DFT results

| Formula | Case | Functional | Remark | Result |
|---|---|---|---|---|
| adsorbed W(CH3)3 on W(110) | - | rev-vdW-DF2 | - | total net Bader charge summed over the adsorbate atoms -0.49 e; ΔΦ (after minus before adsorption) at one adsorbate per 1.14 nm² -0.28 eV; highest-frequency harmonic mode of the adsorbate 3023 cm^-1 |
| Ti(OiPr)4 adsorbed on a free monolayer of MoS2 | adsorbed as the whole molecule, 0.72 per square nanometre | r²SCAN+rVV10 | - | q_ads (Bader, net) 0.00 e; change in vacuum level on adsorption -0.60 eV |
| adsorbed HI on hydroxylated anatase-TiO2(001), 4.7 terminal OH/nm² | adsorbed as the whole molecule, 0.78 per square nanometre | r²SCAN+rVV10 | the real surface's reconstruction is left out; at best metastable, as a reacted form is lower in r2SCAN+rVV10 | q_ads (Bader, net) 0.01 e; change in vacuum level on adsorption 0.16 eV |
| SiH2Cl2 on the clean Ti-terminated TiN(111) surface | adsorbed as the whole molecule, 1.08 per square nanometre | r²SCAN+rVV10 | the slab's magnetism is unchecked; the slab's magnetism is probably much exaggerated; at best metastable, as a reacted form is lower in r2SCAN+rVV10 | q_ads (Bader, net) -1.57 e; adsorbate-induced work-function shift, Δφ 0.18 eV; absolute net spin population of the adsorbate from Hirshfeld analysis 0.20 Bohr magnetons |
| CH2CHCHCH/t-MoSi2(112) (Si-terminated) | - | rev-vdW-DF2 | - | total net Bader charge summed over the adsorbate atoms -1.49 e; ΔΦ (after minus before adsorption) at one adsorbate per 1.24 nm² -0.15 eV; highest-frequency harmonic mode of the adsorbate 3062 cm^-1 |
| C adatom on Mo(110) precovered with 12.5 CO per nm² | in-plane cell area 1.12 nm² | rev-vdW-DF2 | - | total net Bader charge summed over the adsorbate atoms -1.29 e; ΔWF on adsorption 0.23 eV; highest-frequency harmonic mode of the adsorbate 869 cm^-1 |
| AlCl3 adsorbed on the bare a-InGaZnO4 surface (a = amorphous) | adsorbed as the whole molecule, 0.86 per square nanometre | r²SCAN+rVV10 | one small patch, and a learned potential made the glass | q_ads (Bader, net) 0.27 e; change in vacuum level on adsorption 0.37 eV |
| adsorbed C2H4 on Si(110):H with every surface Si site bearing one H | adsorbed as the whole molecule, 0.80 per square nanometre | r²SCAN+rVV10 | at best metastable, as a reacted form is lower in r2SCAN+rVV10 | q_ads (Bader, net) 0.00 e; change in vacuum level on adsorption -0.03 eV |